Simulation summary

- reaction Ru(tmm)(CO)3* → Ru(CH2C(CH)CH2)(CO)3* + H* on Ru(10-15) precovered with 8.9 CO per nm², 1.69 nm² cell, tmm: trimethylenemethane: RPBE//rev-vdW-DF2 E_a,app (from the gas-phase reactant) 2.80 eV, change in transition-state energy from the clean surface, with both energies relative to the gas 4.19 eV
- dissociation of adsorbed MoO₂Cl₂ into adsorbed MoO₂Cl and Cl on B-precovered Mo(321) (16.2 B atoms per nm²), slab area 1.11 × 10⁻¹⁴ cm² per cell: r²SCAN+rVV10//rev-vdW-DF2 (remark: the same calculation in rev-vdW-DF2 missed its lab check on clean surfaces' barriers; the barrier may be far too high, as the path may not begin at the reactant's lowest pose; the search may have missed a lower arrangement of the layer) E_a,app (from the gas-phase reactant) -2.85 eV